Simulation summary

According to PBEsol on HSE06 geometries, Hg substituting for Ga in gallium phosphide GaP (charge 0, spin 1/2, about Cs symmetry, nucleus: P with 4 Ga at 2.36 Å, 7.84 Å from the atom with the most spin, mean of 2 alike) (remark: probably depends on the cell's size; sensitive to the k-mesh; the isotropic part lacks core polarization; in a test radical the isotropic part was over 25% off the all-electron value) has an A_iso(³¹P) of 7.28 MHz and a ³¹P dipolar HFC A_dip (A∥ = A_iso + 2A_dip) of 7.94 MHz.